At the PBEsol+DMFT level, the (110) surface of WCr (Pm-3m) (4.2 Å film) shows a maximum long-time d-shell magnetic moment in the paramagnetic phase of 0.333 μB, a largest unscreened (instantaneous) d-shell local moment of 1.983 μB and a quasiparticle mass enhancement factor m*/m$_b$ of 1.233. At the PBEsol+DMFT level, Sc substituting for Sr in cubic perovskite SrFeO3 (Pm-3m) (1 in 7) shows a maximum long-time d-shell magnetic moment in the paramagnetic phase of 3.786 μB and a largest unscreened (instantaneous) d-shell local moment of 3.941 μB. According to PBEsol+DMFT, the (010) facet of scandium cobalt phosphide ScCoP (Pnma) (film thickness 3.7 Å) has a maximum long-time d-shell magnetic moment in the paramagnetic phase of 0.107 μB and a largest unscreened (instantaneous) d-shell local moment of 1.371 μB. At the PBEsol+DMFT level, the (110) facet of Heusler TaCo$_2$Al (film thickness 8.3 Å) shows a maximum long-time d-shell magnetic moment in the paramagnetic phase of 0.318 μB, a largest unscreened (instantaneous) d-shell local moment of 1.447 μB and a quasiparticle mass enhancement factor m*/m$_b$ of 1.462. At the PBEsol+DMFT level, Y3Rh2Ag (P4/mmm) shows a maximum long-time d-shell magnetic moment in the paramagnetic phase of 0.071 μB, a largest unscreened (instantaneous) d-shell local moment of 1.194 μB and a quasiparticle mass enhancement factor m*/m$_b$ of 1.059. At the PBEsol+DMFT level, Bi$_{Mn}$ in tau-manganese aluminum (site fraction 1/16) shows a maximum long-time d-shell magnetic moment in the paramagnetic phase of 2.923 μB and a largest unscreened (instantaneous) d-shell local moment of 3.221 μB. At the PBEsol+DMFT level, Pd4Pt4SiGe3 (I4mm) shows a maximum long-time d-shell magnetic moment in the paramagnetic phase of 0.000 μB, a largest unscreened (instantaneous) d-shell local moment of 0.713 μB and a quasiparticle mass enhancement factor m*/m$_b$ of 1.016. According to PBEsol+DMFT, the vanadium iridium carbide V$_2$IrC (R3m) has a maximum long-time d-shell magnetic moment in the paramagnetic phase of 0.126 μB, a largest unscreened (instantaneous) d-shell local moment of 1.773 μB and a quasiparticle mass enhancement factor m*/m$_b$ of 1.137.